Simulation summary

| crystal | space group | case | functional | total energy per atom referenced to zero strain [meV/atom] | shear stress [GPa] |
|---|---|---|---|---|---|
| D022 VPd3 | I4/mmm | +1.5% shear strain between [100] and [001] | MEAM (force field) | 1.017 | 1.497 |